Computed values

formula & space group & system & method & remark & result \\
\hline
reaction Co(tmeda)(C2H5)Cl* → Co(tmeda)(C2H4)Cl* + H* on Al/Co-terminated CoAl(110) & - & tmeda: tetramethylethylenediamine & rev-vdW-DF2 & this method missed its lab check; the program warned about an electronic state & activation energy (E$_a$) relative to the adsorbed reactant state 0.27 eV \\
fourth transition state in the aqueous cleavage of the Si-N bond of Si(NHSiH3)(NH2)2-NHSiH3 (a cluster model of silicon nitride) by water & - & 3 further explicit waters, in pure water, associative path; at this point: Si-N breaks & ωB97M-V/SMD//B3LYP-D4 & - & Si-N WBO (bond to leaving group) 0.21; intrinsic atomic orbital (IAO) charge on the Si center 1.74 e; IAO-derived partial atomic charge on the N being displaced -0.97 e \\
RP-phase Ba$_3$Hf$_2$O$_7$ & - & pseudomorphic (001) layer, in-plane strain ε$_{xx}$ = ε$_{yy}$ = 0%, I4/mmm, indexed on the ideal RP cell with b ≥ a & DFT-PBEsol & the same calculation in PBEsol on the r2SCAN+rVV10 structure missed its lab check & high-frequency dielectric constant along a 4.52; ε^∞_bb 4.52; ε^∞_cc 4.58 \\
Ti$_6$O & P$\bar{3}$1c & - & rev-vdW-DF2 & not checked against measurements & ΔH$_f$(298 K) from Ti(s) and O$_2$(g, 1 bar), harmonic approximation -0.871 eV per atom \\
SiO$_2$/strained-Si$_{0.75}$Ge$_{0.25}$(001) (in-plane lattice constant of Si) & - & Ge atom (bonded to 2 Si at 2.41 to 2.53 Å and 1 Ge at 2.44 Å; 2.0 Å from the defect's centre; 5.8 Å into the Si0.75Ge0.25 from the interface) at a Si vacancy (charge 0; 4.8 Å into the Si0.75Ge0.25 from the interface) in a stack & HSE06 ΔSCF & atoms' shifts narrowly missed their lab check; one small model of the interface; the alloy is an ordered stand-in & Ge 2p core-level shift (CLS) from the mean binding energy inside the Si$_{0.75}$Ge$_{0.25}$ in the absence of the defect 0.02 eV \\
RuCl on the Al-terminated (100) surface of RuAl precovered with 5.6 C/nm² & - & 1.07 nm² surface supercell & rev-vdW-DF2 & this method missed its lab check on clean surfaces; the surface itself rearranges; the layer rearranges into a higher form than its reference, and a lower one may exist & formation energy referenced to solid Ru and gas-phase HCl and H$_2$ -1.33 eV; weakening of adsorption relative to the clean surface (positive if weaker) -0.87 eV \\
amorphous form of InGaZnO$_4$ & - & In atom (bonded to 5 O at 2.00 to 2.38 Å), defect-free, melt-quenched sample 3 & DFT-r2SCAN & such values missed their lab check, which had only other elements; a learned potential made the glass & ¹¹⁵In nuclear quadrupole coupling constant (C_Q) 224 MHz; asymmetry parameter of the nuclear quadrupole interaction 0.55 \\
Al$_2$Cu & I4/mcm & randomly located oxygen interstitial defects (O_i), concentration of 2.9 per 100 host sites & DFT-PBEsol & - & shortest O–O distance 4.41 Å; closest O···Cu contact 3.01 Å; closest O···Al contact 1.88 Å; shortest Cu–Cu distance 2.36 Å; closest Cu···Al contact 2.48 Å; shortest Al–Al distance 2.62 Å \\
Ru & P6$_3$/mmc & (0001) cleavage with Si replacing Ru atoms at the fracture plane, Si areal density 3.95 nm⁻², i.e. 1 per 4 in-plane primitive cells, uncharged cell, interlayer spacing 2.13 Å at the cut & DFT-r2SCAN & - & energy per unit area to pull the two halves far apart without relaxation 5.186 J/m2 \\
the reaction CHCHCCHCHC* → CCHCHCCHC* + H* on Co(0001) & - & - & harmonic transition-state theory on rev-vdW-DF2 & this method missed its lab check on barriers & log10 k$_f$(200 °C) in s⁻¹ 9.0; log10 k$_f$(300 °C) in s⁻¹ 9.8; log10 k$_f$(400 °C) in s⁻¹ 10.3; log10 of the reverse rate constant in s⁻¹ at 300 °C, per site at unit coverages 9.0 \\
bare Ir(111) & - & reaction AlCl3 → AlCl2* + Cl* (dissociative adsorption), 1.02 nm² cell & rev-vdW-DF2//r²SCAN+rVV10 & r2SCAN+rVV10 missed its lab check on barriers & barrier height referenced to the adsorbed state 0.34 eV; transition-state energy relative to the separated reactants -1.54 eV; activation energy of the reverse reaction 0.09 eV \\
O-O dimer formed by self-trapped holes (peroxide, defect charge +2) in an amorphous oxide with cation ratio In:Ga:Zn = 1:1:2 & - & on atoms within a few Å of an O site at the top of the valence band, originally bonded to Zn at 1.93 Å, Zn at 1.97 Å, Zn at 1.98 Å, Zn at 2.04 Å, Fermi level at the conduction band minimum, against the perfect film & DD-PBE0 & a learned potential made the glass; not checked against measurements, and a related check on crystals missed; one site in one model & energy of formation for charge state +2 4.35 eV \\